tetragonal Sr₃Fe₂O₄Br₂ [No. 139] was studied in GGA-PBEsol, where its volume equals 17.0 Å³/atom.
Within MACE-MPA-0 (machine-learned potential), MoPd2Cu [I4/mmm] is found to have a volume of 14.5 Å³/atom.